Computed values

crystal; case; theory; remark; defect formation energy E^f[X^q] for q = -1 [eV]
N on O's site in amorphous InGaZnO4 of low density (5.53 g/cm³); mean over 3 sites with 1 In + 1 Ga + 2 Zn around the defect's anion, Fermi level at the conduction band minimum, against ½N2 and ½O2; HSE06; "a learned potential made the glass; not checked against measurements, and a related check on crystals missed"; 3.74